Computed values

| crystal | symmetry | system | method | remark | result |
|---|---|---|---|---|---|
| O4TiW | Cmmm, #65 | ε_[001] = +1.5%, uniaxial | PET-OMAD-S (machine-learned potential) | - | V/N 10.8 Å³ per atom |
| NRu2 | P4_2/mnm, #136 | - | DFT-PBEsol | - | V/N 11.3 Å³ per atom |
| Hf3N8Si3 | P-6, #174 | - | PET-OMat-S+D3(BJ) (machine-learned potential) | - | compression modulus 143 GPa |
| AsCr4LiO8 | Imm2, #44 | - | DFT-r2SCAN | doubtful: it includes the strain energy of another functional's geometry | E_f -2.12 eV/atom |
| SrCoSO2 | P4/mmm | - | DFT (LDA) | - | magnetization M 0.49 Bohr magnetons per atom |
| Nb2S2SeTe | P3m1, #156 | - | PBE+D3(BJ) | - | density of electronic states g(E) within roughly 0.2 eV on either side of the Fermi level 1.026 states/eV per atom |
| Co9Ta2W | R3m, #160 | ε_[0001] = -0.75%, uniaxial | DFT-PBEsol | - | density of electronic states g(E) within roughly 0.4 eV on either side of the Fermi level 0.966 states/eV per atom; energy relative to the unstrained structure 0.949 meV per atom; uniaxial stress (tension positive) -3.472 GPa |
| AuIn2 | Fm-3m, #225 | - | DFT-PBEsol | - | compression modulus 73 GPa |
| CdMg3S3Te | P3m1, #156 | (0001)-plane biaxial strain: +2% | DFT-r2SCAN | - | CBM effective mass 0.25 m0 |
| SnGeSb2Se5 | R3m | - | DFT (LDA) | doubtful | density of electronic states g(E) within roughly 0.2 eV on either side of the Fermi level 0.112 states/eV per atom |
| PtSe6SnW | P3m1, #156 | pressure: 0.5 GPa | rev-vdW-DF2 | - | density of electronic states g(E) within roughly 0.2 eV on either side of the Fermi level 0.205 states/eV per atom |
| SrCuSb | F-43m | - | PBE+D3 | - | lowest optical phonon frequency at Γ (imaginary shown as negative) 116.2 cm^-1 |